First-principles data

Al(N(CH3)2)2(EtCp) adsorbed on Al/Ni-terminated NiAl(110) by rev-vdW-DF2 → r(C–N) within the adsorbate 1.48 Å